Computed values

Q: What does LAK give for alpha-Ti in P63/mmc (-0.5% biaxial strain in the (11-20) plane)?
A: The density of electronic states g(E) within roughly 0.2 eV on either side of the Fermi level is 0.813 states/eV per atom and the ⟨vF⟩ is 3.296 10⁵ m/s.

Q: What does LDA give for TaNb2C in Cmmm?
A: The density of electronic states g(E) within roughly 0.2 eV on either side of the Fermi level is 0.553 states/eV per atom and the ⟨vF⟩ is 3.904 10⁵ m/s.

Q: What does r2SCAN give for Mn4Fe2PbAs in P-4m2?
A: The density of electronic states g(E) within roughly 0.2 eV on either side of the Fermi level is 0.688 states/eV per atom, the spin polarization around the Fermi energy is -12.34 % and the largest local spin magnetic moment μ_spin is 3.268 Bohr magnetons.

Q: What does MVS give for RhLiZnGa in Pm?
A: The density of electronic states g(E) within roughly 0.2 eV on either side of the Fermi level is 0.269 states/eV per atom.

Q: What does PBEsol give for CoGa2Al6 in P-62m?
A: The density of electronic states g(E) within roughly 0.2 eV on either side of the Fermi level is 0.288 states/eV per atom, the Hill-averaged shear modulus GH is 44.69 GPa, the VRH-averaged elastic modulus E is 114.8 GPa, the c11 is 175.2 GPa, the c12 is 49.92 GPa and the c13 is 68.40 GPa.

Q: What does HISS give for MnAl6Si2 in P-62m?
A: The density of electronic states g(E) within roughly 0.2 eV on either side of the Fermi level is 0.196 states/eV per atom, the Hill-averaged shear modulus GH is 69.57 GPa, the VRH-averaged elastic modulus E is 173.0 GPa, the c11 is 224.5 GPa, the c12 is 74.75 GPa and the c13 is 72.66 GPa.

Q: What does OFR2 give for Pb4HgSe5 in I4/mmm?
A: The density of electronic states g(E) within roughly 0.2 eV on either side of the Fermi level is 0.068 states/eV per atom.

Task: estimate the r2SCAN-L result for TiNb3W3Al in R3 (ε_[11-20] = +1.5%, uniaxial).
Answer: density of electronic states g(E) within roughly 0.2 eV on either side of the Fermi level 0.606 states/eV per atom

Q: What does r2SCAN+rVV10 give for TiCoAgAl in I-4m2?
A: The density of electronic states g(E) within roughly 0.2 eV on either side of the Fermi level is 0.843 states/eV per atom and the ⟨vF⟩ is 2.467 10⁵ m/s.

Q: What does r2SCAN give for TiTa2NiSi4 in Pmm2 (under 3 GPa pressure) (remark: doubtful: it relaxed to a cell whose proportions differ from the given one's by over 8%)?
A: The density of electronic states g(E) within roughly 0.2 eV on either side of the Fermi level is 0.428 states/eV per atom.

Q: What does HSEsol+SOC give for Nb4Ta3Mo2 in P-3m1 (under 4 GPa pressure) (remark: doubtful)?
A: The density of electronic states g(E) within roughly 0.2 eV on either side of the Fermi level is 0.812 states/eV per atom.

Task: estimate the LAK result for Sc2NbAs3 in I4/mmm.
Answer: density of electronic states g(E) within roughly 0.2 eV on either side of the Fermi level 0.537 states/eV per atom

Q: What does MS-PBEl give for Mo2Cr3C2 in C2/m (ε_[100] = +1.2%, uniaxial) (remark: doubtful: the average over energy may be far from the value at the Fermi level itself, and can even change the other way)?
A: The density of electronic states g(E) within roughly 0.2 eV on either side of the Fermi level is 0.639 states/eV per atom.

Q: What does HSE12s give for MnNi5 in P-62m (-0.75% biaxial strain in the (0001) plane)?
A: The density of electronic states g(E) within roughly 0.2 eV on either side of the Fermi level is 0.302 states/eV per atom, the spin polarization around the Fermi energy is -31.59 % and the largest local spin magnetic moment μ_spin is 4.359 Bohr magnetons.

Task: estimate the vdW-DF-cx result for TaCo2 in I4/mmm.
Answer: density of electronic states g(E) within roughly 0.2 eV on either side of the Fermi level 1.773 states/eV per atom, ⟨vF⟩ 1.541 10⁵ m/s, spin polarization around the Fermi energy -62.58 % and largest local spin magnetic moment μ_spin 1.033 Bohr magnetons

Task: estimate the mBEEF result for Pt7Ni in Fm-3m.
Answer: density of electronic states g(E) within roughly 0.2 eV on either side of the Fermi level 1.497 states/eV per atom, spin polarization around the Fermi energy -27.95 % and largest local spin magnetic moment μ_spin 1.159 Bohr magnetons